| Crystal | Symmetry | Case | Theory | Remark | Result |
|---|---|---|---|---|---|
| free-standing monolayer 1H-MoS2 with two neighbouring S vacancies in the upper face | - | periodically repeated sheet, 79 atoms in the repeat unit | r2SCAN+rVV10 | - | highest filled level relative to the vacuum (upper face) -6.02 eV; lowest empty level relative to the vacuum (upper face) -4.98 eV |
| HCOOH adsorbed on the clean W(110) surface | - | adsorbed as the whole molecule, 0.88 per square nanometre | rev-vdW-DF2 | the same calculation in r2SCAN+rVV10 missed its lab check | energy of adsorption, negative when adsorption is favorable -1.81 eV |
| AsGa | - | F_As center, defect charge +2, F in a relaxed off-site position, scattering by free carriers excluded, 1e20 defects per cm³ | r2SCAN + T-matrix and Boltzmann transport | this method missed its lab check on dopants that give free carriers; the defect's scattering is probably a little low | reduction in lattice thermal conductivity at 300 K 59 %; increase in thermal resistivity at 300 K 34 m K/kW |
| NiSi2 | - | open ledge with line direction [11-2] on the (111)-oriented surface, fluorite structure, unreconstructed, terrace ending in a whole Si-Ni-Si layer, one layer high, from the vicinal (021) surface with terraces 3.8 Å wide, third lowest-energy edge termination in PBEsol at midway chemical potentials, whose least coordinated atom is Si with 4 neighbours, stoichiometric, for the Si atom with 8 neighbours within 2.80 Å | DFT (PBEsol) | - | displacement u_⊥ from the bulk lattice site (normal to the vicinal plane, positive outwards) 0.09 Å; average bond length change relative to bulk 0.6 % |
| orthorhombic NiSi | Pnma | H at a vacancy trap on the Si sublattice | r2SCAN+rVV10 on rescaled r2SCAN geometries | not checked against measurements | common logarithm of the vacancy content per matrix atom that puts half of the H in H–vacancy complexes at 100 °C -17.9; common logarithm of the vacancy content per matrix atom that puts half of the H in H–vacancy complexes at 400 °C -10.1; common logarithm of the vacancy content per matrix atom that puts half of the H in H–vacancy complexes at 800 °C -6.4 |
| zinc-blende GeSi | F-43m | C_i center, ordered alloy, total magnetic moment 1 μB for q = +1 and 0 μB for q = 0 | DD-r2SCAN | such values missed their lab check | ΔE_rel at q = +1, initial geometry q = 0 0.10 eV; dimensionless Huang–Rhys coupling constant S for the defect relaxing in charge state +1 from its charge 0 geometry 4.0; effective vibrational energy ħΩ of the charge +1 state along the +1/0 configuration coordinate 26 meV; ΔE_rel at q = 0, initial geometry q = +1 0.11 eV; dimensionless Huang–Rhys coupling constant S for the defect relaxing in charge state 0 from its charge +1 geometry 3.9; effective vibrational energy ħΩ of the charge 0 state along the +1/0 configuration coordinate 28 meV |
| gas-phase reaction CH2CNH → CH2CN + H | - | - | a collision-limit estimate on CCSD(T)//PBE0-D3(BJ) with Lindemann falloff | not checked against measurements | log₁₀ k_ub (s⁻¹), upper bound at T = 300 °C and p(N2) = 100 Pa -11.9 |
| reaction Mo((CH3)3CN)2(N(CH3)2)(NH)* → Mo((CH3)3CN)2(N(CH3)2)* + NH* on Mo/N-terminated β-Mo2N(001) | - | - | harmonic transition-state theory on optB88-vdW//rev-vdW-DF2 | the same calculation in rev-vdW-DF2 missed its lab check on barriers; the program warned about an electronic state | log10 k_fwd (s⁻¹) at 200 °C 1.3; log10 k_fwd (s⁻¹) at 300 °C 3.3; log10 k_fwd (s⁻¹) at 400 °C 4.7; lg(k_rev/s⁻¹) at 300 °C, site-normalised, unit coverages 3.7 |